compound, space group, case, theory, remark, result
tetragonal Tb₂Pd₂Pb, #127, "neutral V_Pb center, Pb-rich", DFT (r2SCAN), -, unrelaxed formation energy 2.33 eV
tetragonal Cu₃AsO₄, #121, holes, HSE06 with spin–orbit coupling, -, Seebeck coefficient at 600 K (doping 1e+18 per cm³) -275 μV/K; Seebeck coefficient at 600 K (doping 1e+19 per cm³) -24 μV/K; Seebeck coefficient at 600 K (doping 1e+20 per cm³) 418 μV/K; Seebeck coefficient at 600 K (doping 1e+21 per cm³) 243 μV/K
HfPt gate on a-SiO₂, -, -, DFT (r2SCAN), a learned potential made the glass, unrelaxed work of separation 1.891 J/m²
NaPO3NH3, P63, O vacancy, DD-RSH-CAM, further charges may be stable, transition level above valence band (+2/0) 4.53 eV; transition level below conduction band (+2/0) 5.46 eV
MoNiPt, Imm2, -, DFT (r2SCAN), -, field gradient Vzz (Mo) 1.17 ×10²¹ V/m²; field gradient's asymmetry (Mo) 0.17; quadrupole coupling size (Mo) 0.624 MHz; highest NQR line (Mo) 0.186 MHz
NbCo2Ir, P4/mmm, -, r2SCAN with spin–orbit coupling, -, "orbital moments (spins along c, Nb) -0.011 μB; orbital moments (spins along c, Ir) 0.018 μB; orbital moments (spins along a, Ir) 0.011 μB"
orthorhombic NbNiRuRh, #47, -, DFT (r2SCAN), -, bulk modulus 260 GPa
AlTi2VO6, P1, -, r2SCAN with spin–orbit coupling, -, magnetic anisotropy constant 0.018 MJ/m³; magnetic anisotropy energy 0.0056 meV per magnetic atom
tetragonal TaFe₄Al₃, #123, -, r2SCAN with spin–orbit coupling, -, magnetic anisotropy constant 0.43 MJ/m³; magnetic anisotropy energy 0.069 meV per magnetic atom
Yb on CdS(000-1), -, -, DFT (r2SCAN), -, interface energy -5.06 J/m²
tetragonal La₂Pt₅B, #107, -, DFT (r2SCAN), -, quadrupole coupling size (B) 0.051 MHz; highest NQR line (B) 0.026 MHz
orthorhombic TaNiP₂, #62, electrons, r2SCAN with spin–orbit coupling, "The undoped crystal's own electrons and holes change the coefficient by 10 μV/K or more up to 10²¹ per cm³ at 300 K, up to 10²¹ at 600 K and up to 10²¹ at 900 K, and the second set's often at heavier doping and lower temperature too. Those values, of which some even have their sign reversed, hang on the overlap, and on giving electrons and holes the same relaxation time. r2SCAN can close a real gap", Seebeck coefficient at 600 K (doping 1e+18 per cm³) 8 μV/K; Seebeck coefficient at 600 K (doping 1e+19 per cm³) 8 μV/K; Seebeck coefficient at 600 K (doping 1e+20 per cm³) 8 μV/K
GeV4S8, I-4m2, -, DFT (r2SCAN), -, hole mass (in the ab plane) 4.6 m_e; hole mass (along c) 3.4 m_e
orthorhombic Sc₅CoPd₂, #55, -, DFT (r2SCAN), -, mean spins with what they induce (Co) 0.70 μB
tetragonal EuAu₂Cl₈, #97, -, r2SCAN+rVV10, -, field gradient Vzz (Au) -0.92 ×10²¹ V/m²; field gradient's asymmetry (Au) 0.68; quadrupole coupling size (Au) 12.1 MHz; highest NQR line (Au) 6.51 MHz
trigonal Ca₂Bi₂Se₅, #164, -, r2SCAN with spin–orbit coupling, "The undoped crystal's own electrons and holes change the coefficient by 10 μV/K or more up to 10¹⁸ per cm³ at 600 K and up to 10¹⁹ at 900 K, and the second set's often at heavier doping and lower temperature too. Those values, of which some even have their sign reversed, hang on the gap, and on giving electrons and holes the same relaxation time. r2SCAN usually makes a gap too narrow. HSE06 gives these bands a gap of 0.72 eV", "undoped Seebeck coefficient (c, 900 K) -152 μV/K"
Rb2LiHg3F12, R-3, -, DFT (r2SCAN), -, electron density of states mass 13 m_e; effective density of conduction states at 300 K 1.2e+21 per cm³; distance to the next conduction band of its spin 0.00 eV; distance to the conduction bottom of the other spin 2.92 eV; hole mass 23 m_e; hole density of states mass 9.9 m_e
VFeRuSi, F-43m, -, r2SCAN with spin–orbit coupling, -, "orbital moments (spins along c, Fe) 0.028 μB; orbital moments (spins along a, Fe) 0.028 μB"
I41md NbP(001) on R-3m SrCeN2(10-14), -, -, r2SCAN+rVV10, this method failed a lab check: work of separation, work of separation 0.85 J/m²
rhombohedral AuHfN, #166, -, DFT (r2SCAN), -, quadrupole coupling size (Hf) 1475 MHz; highest NQR line (Hf) 316 MHz
trigonal SiO₂(101̄0) on a LaFeO₃(110) substrate, -, -, r2SCAN+rVV10, -, work of separation 2.63 J/m²; interface dipole 1.17 eV
Au(001)/Si-terminated W5Si3-structured Mo₅Si₃(110), -, -, r2SCAN+rVV10, -, contact angle 40 degrees
monoclinic La₂IrAgZn, #11, -, DFT (r2SCAN), -, field gradient Vzz (Ir) -34.4 ×10²¹ V/m²; field gradient's asymmetry (Ir) 0.55; quadrupole coupling size (Ir) 678 MHz; highest NQR line (Ir) 356 MHz
trigonal YCu₃(OH)₆Cl₃, #164, at 300 K, DFT (r2SCAN), -, median speed (heat carriers along the best direction) 2.3 km/s; median lifetime (heat carriers along the best direction) 3.6 ps